{"formula": "Sc₆FeZn₅", "sg": "C2/m, no. 12", "case": "scandium-site lutetium (next to 1 Fe, 6 Sc and 7 Zn), site fraction 1/12", "xc": "DFT-r2SCAN", "lattice parameter along the a axis [angstrom]": 8.140, "cell length b [angstrom]": 13.91, "cell parameter along the c axis [angstrom]": 4.650, "average distance from the impurity site to the 14 nearest atoms [angstrom]": 3.089, "relative change in volume per atom [%]": 1.029}
{"formula": "TiCu2Al", "sg": "Fm-3m", "case": "Hf substituting for Cu, 1 in 16", "xc": "DFT-r2SCAN", "lattice parameter along the a axis [angstrom]": 6.042, "average distance from the impurity site to the 8 nearest atoms [angstrom]": 2.720, "relative change in volume per atom [%]": 3.099}
{"formula": "Ag₂ZnF₅", "sg": "Cmcm, no. 63", "xc": "DFT-r2SCAN", "lattice parameter along the a axis [angstrom]": 4.312, "cell length b [angstrom]": 10.78, "cell parameter along the c axis [angstrom]": 10.61, "ρ [g cm⁻³]": 5.065, "average nearest-neighbour interatomic distance [angstrom]": 2.065, "closest atom–atom distance [angstrom]": 1.923}
{"formula": "HfGeO4", "sg": "C2/c", "case": "In substituting for Hf, 1 in 4", "xc": "DFT-r2SCAN", "lattice parameter along the a axis [angstrom]": 6.876, "cell length b [angstrom]": 10.61, "cell parameter along the c axis [angstrom]": 4.865, "average distance from the impurity site to the 8 nearest atoms [angstrom]": 2.265, "relative change in volume per atom [%]": 1.847}
{"formula": "Cd₂HfSnO₆", "sg": "R3, no. 146", "xc": "DFT-r2SCAN", "lattice parameter along the a axis [angstrom]": 5.534, "cell parameter along the c axis [angstrom]": 14.21}
{"formula": "GaSe", "sg": "P-6m2", "case": "Mg substituting for Se (site 2 of 2), 1 in 16", "xc": "r²SCAN+rVV10", "lattice parameter along the a axis [angstrom]": 3.758, "cell parameter along the c axis [angstrom]": 15.68, "average distance from the impurity site to the 3 nearest atoms [angstrom]": 2.777, "relative change in volume per atom [%]": -2.290}
{"formula": "B2 RhIn", "case": "rhodium-site tantalum, Ta doping level: 3.12%", "xc": "DFT-r2SCAN", "lattice parameter along the a axis [angstrom]": 3.210, "average distance from the impurity site to the 8 nearest atoms [angstrom]": 2.832, "relative change in volume per atom [%]": 0.569}
{"formula": "InGa₂AlAs₄", "sg": "Amm2, no. 38", "xc": "DFT-r2SCAN", "lattice parameter along the a axis [angstrom]": 4.083, "cell length b [angstrom]": 8.169, "cell parameter along the c axis [angstrom]": 11.59}
{"formula": "Zr4FeCu3", "sg": "P4/mmm", "xc": "DFT-PBEsol", "lattice parameter along the a axis [angstrom]": 3.183, "cell parameter along the c axis [angstrom]": 13.00, "ρ [g cm⁻³]": 7.710, "average nearest-neighbour interatomic distance [angstrom]": 2.766, "closest atom–atom distance [angstrom]": 2.718}
{"formula": "ScAgCr₂O₈", "sg": "I4̄m2, no. 119", "case": "chromium-site niobium (site 2 of 2), site fraction 1/6", "xc": "DFT-r2SCAN", "lattice parameter along the a axis [angstrom]": 6.938, "cell parameter along the c axis [angstrom]": 6.217, "average distance from the impurity site to the 4 nearest atoms [angstrom]": 1.848, "relative change in volume per atom [%]": 1.103}
{"formula": "W₂TiMoTe₈", "sg": "Pmm2, no. 25", "xc": "r²SCAN+rVV10", "lattice parameter along the a axis [angstrom]": 3.573, "cell length b [angstrom]": 14.04, "cell parameter along the c axis [angstrom]": 6.233}
{"formula": "Mg₂CdHgTe₄", "sg": "P3m1, no. 156", "xc": "DFT-r2SCAN", "lattice parameter along the a axis [angstrom]": 4.611, "cell parameter along the c axis [angstrom]": 15.04}
{"formula": "Mg3Cd3S2Te4", "sg": "P1", "case": "Se substituting for Te (site 3 of 4), 1 in 12", "xc": "DFT-r2SCAN", "lattice parameter along the a axis [angstrom]": 4.441, "cell length b [angstrom]": 8.851, "cell parameter along the c axis [angstrom]": 9.709, "average distance from the impurity site to the 4 nearest atoms [angstrom]": 2.649, "relative change in volume per atom [%]": -1.153}
{"formula": "calciotantite (CaTa₄O₁₁)", "case": "tantalum-site zirconium (site 2 of 2), site fraction 1/8", "xc": "DFT-HSE06", "lattice parameter along the a axis [angstrom]": 6.297, "cell parameter along the c axis [angstrom]": 12.27, "average distance from the impurity site to the 6 nearest atoms [angstrom]": 2.080, "relative change in volume per atom [%]": 2.291}
{"formula": "BaAu₂SnSb", "sg": "I4̄m2, no. 119", "xc": "DFT-r2SCAN", "lattice parameter along the a axis [angstrom]": 4.786, "cell parameter along the c axis [angstrom]": 11.73}
{"formula": "B2 MnPd", "sg": "Pm3̄m, no. 221", "case": "manganese-site molybdenum, site fraction 1/16", "xc": "DFT-r2SCAN", "remark": "not the ground state; doubtful", "lattice parameter along the a axis [angstrom]": 3.117, "average distance from the impurity site to the 8 nearest atoms [angstrom]": 2.738, "relative change in volume per atom [%]": 0.542}
{"formula": "lonsdaleite Ge", "case": "substitutional bromine atom, site fraction 1/48", "xc": "DFT-r2SCAN", "lattice parameter along the a axis [angstrom]": 4.030, "cell parameter along the c axis [angstrom]": 6.630, "average distance from the impurity site to the 4 nearest atoms [angstrom]": 2.806, "relative change in volume per atom [%]": 2.348}
{"formula": "MgPbSe2", "sg": "R3m", "case": "Bi substituting for Mg, 1 in 7", "xc": "DFT-r2SCAN", "lattice parameter along the a axis [angstrom]": 4.042, "cell parameter along the c axis [angstrom]": 21.74, "average distance from the impurity site to the 6 nearest atoms [angstrom]": 2.914, "relative change in volume per atom [%]": 2.711}
{"formula": "NaCdVO4", "sg": "Cmcm", "case": "Cl substituting for O (2-fold site), 1 in 16", "xc": "DFT-HSE06", "lattice parameter along the a axis [angstrom]": 6.051, "cell length b [angstrom]": 9.244, "cell parameter along the c axis [angstrom]": 7.044, "mean dopant–nearest-neighbour distance [angstrom]": 2.292, "relative change in volume per atom [%]": 4.515}
{"formula": "MoRu₂Ni", "sg": "P4/mmm, no. 123", "case": "ruthenium-site iron, site fraction 1/16", "xc": "DFT-r2SCAN", "lattice parameter along the a axis [angstrom]": 3.799, "cell parameter along the c axis [angstrom]": 3.651, "average distance from the impurity site to the 12 nearest atoms [angstrom]": 2.646, "relative change in volume per atom [%]": -0.353}
{"formula": "InGaSTe", "case": "sheet", "xc": "DFT-HSE06", "lattice parameter along the a axis [angstrom]": 4.005, "z_max − z_min of the atomic positions [angstrom]": 4.997}
{"formula": "MgY₂HfO₆", "sg": "R3, no. 146", "xc": "DFT-r2SCAN", "lattice parameter along the a axis [angstrom]": 5.545, "cell parameter along the c axis [angstrom]": 14.30}
{"formula": "FeSeS", "sg": "P2₁/c, no. 14", "xc": "DFT-r2SCAN", "lattice parameter along the a axis [angstrom]": 5.784, "cell length b [angstrom]": 5.581, "cell parameter along the c axis [angstrom]": 5.777}
{"formula": "akimotoite (MgSiO₃)", "sg": "R3̄, no. 148", "case": "magnesium-site lead, site fraction 1/8", "xc": "DFT-r2SCAN", "lattice parameter along the a axis [angstrom]": 4.790, "cell parameter along the c axis [angstrom]": 13.94, "average distance from the impurity site to the 6 nearest atoms [angstrom]": 2.365, "relative change in volume per atom [%]": 5.372}